First-principles data

According to r2SCAN+rVV10, Cmc21 SrBi2Ta2O9(100) on F-43m BN(100) has a work of separation per unit area of 3.72 J m-2, a smallest cross-interface atomic separation of 1.43 Å and a potential step due to the interface dipole of -2.23 eV.

According to r2SCAN+rVV10, ScPt3(100) (Pm-3m) grown on BeO(10-10) (P6_3mc) (remark: this method failed a lab check: work of separation) has a work of separation per unit area of 1.44 J m-2.

According to r2SCAN+rVV10, Fm-3m ScN(100) on Fm-3m SnF3(100) has a work of separation per unit area of 1.45 J m-2, a smallest cross-interface atomic separation of 2.07 Å and a potential step due to the interface dipole of -1.98 eV.

According to r2SCAN+rVV10, TiIr3(100) (Pm-3m) grown on GaSb(100) (F-43m) (remark: this method failed a lab check: work of separation) has a work of separation per unit area of 3.42 J m-2.